| Crystal | System | Theory | Remark | Result |
|---|---|---|---|---|
| a-InGaZnO4 at a low density of 5.53 g/cm³ | O atom (neighbours Zn at 1.89 Å (which has 4 O), In at 2.18 Å (5 O), In at 2.20 Å (5 O), In at 2.24 Å (6 O); 2.63 Å from the defect) at interstitial H (charge -1; as H on metal; nearest metals In at 1.8 Å, In at 2.3 Å, Ga at 3.2 Å, Zn at 3.5 Å and Ga at 3.5 Å) | LAK on r2SCAN geometries | such values missed their lab check; a learned potential made the glass; usually not the lowest form at this charge | C_Q(¹⁷O) 0.97 MHz; quadrupole asymmetry parameter η 0.58 |
| O vacancy with added 2 H near the interface of amorphous Al2O3 on β-Ga2O3(-201) | 1.1 Å from interface 1 on the amorphous Al2O3 side | HSE06 hybrid DFT | one site in one model; a lower structure may be missing; the passivant doesn't stay bonded at the defect; a nearby site is lower; a lower state of another sort isn't counted; includes a wider rearrangement of the stack; its depth differs with its charge; not checked against measurements | binding energy (positive if bound) relative to 2 free H atoms (Fermi level at the VBM of β-Ga2O3) 9.03 eV |
| Ru(0001) (clean surface) | reaction Hf(NMe2)4 → Hf(NMe2)3* + NMe2* (Hf(NMe2)4 = tetrakis(dimethylamido)hafnium) at a full inhibitor layer of diethyl sulfide (bound by Et2S → C2H5S* + C2H5*; 2.5 per nm²), 1.57 nm² supercell | optB88-vdW//r2SCAN+rVV10 | not checked against measurements; an unconfirmed saddle; the inhibitors move aside, over an unknown barrier | transition-state level, with the zero of energy at the separated reactants 0.50 eV; ΔE‡ (from the adsorbed state) 1.57 eV; ETS(inhibited) − ETS(uninhibited), each at its best site 3.06 eV |
| aqueous cleavage of the Si-N bond of SiF3-NHSiH3 (a cluster model of silicon nitride) by water (helped by NH4⁺) | extra explicit waters: 3, etchant: 1 M, mechanism: associative | r2SCAN-D4/SMD//B3LYP-D4 | this method missed its lab check; no saddle was found, so a constrained structure stands in for it | free energy of the Si–N bond-breaking transition state TS4 relative to the isolated reactants at 25 °C -2.8 kJ mol⁻¹ |
| Sr/Ti co-substituted wurtzite GaN with cation-site fractions of 8.33% Sr and 8.33% Ti | zero pressure, one Ga40Sr4Ti4N48 SQS | HSE06 on r2SCAN+rVV10 geometries | this method missed its lab check | calculated band gap (counting any defect levels) 2.78 eV |
| gas-phase dissociative ionization e⁻ + ZnEt(nBu) → ZnEt + nBu⁺ (rearranged) + 2 e⁻ | - | ωB97M-V//ωB97X-D3(BJ) | not checked against measurements | 0 K thermochemical limit for the reaction 9.83 eV |
| gas-phase dissociative electron attachment e⁻ + ZnCpEt → ZnCp + C2H5⁻ | - | r2SCAN-D4//ωB97X-D3(BJ) | not checked against measurements | 0 K thermochemical limit for the reaction 3.03 eV |
| bare amorphous Al2O3 | reaction SiMe3(NMe2) → SiC4H12N* + CH3* (SiMe3(NMe2) = (dimethylamino)trimethylsilane), 1.11 nm² cell | rev-vdW-DF2//r2SCAN+rVV10 | not checked against measurements; one patch of a glass that a learned potential made | ΔE_rxn (separated reactants → adsorbed products) -2.30 eV |